DFT results

Within r2SCAN+rVV10 shifted to the HSE06 gap, Ca2MgAs2 in Cmc21 is found to have a calculated onset above band gap of 0.38 eV, an onset of direct absorption at 10 per μm of 2.85 eV, a direct absorption at 589 nm of 0.00 per μm and an efficiency of an ideal solar cell 0.5 μm thick by direct absorption of 13.8 %.
Ga3MgSr3 in Cmcm, orthorhombic was studied in r2SCAN, where its mean Bader basin volume (Sr) equals 22.9 Å³, its mean Bader basin volume (Mg) equals 15.9 Å³ and its mean Bader basin volume (Ga) equals 40.9 Å³.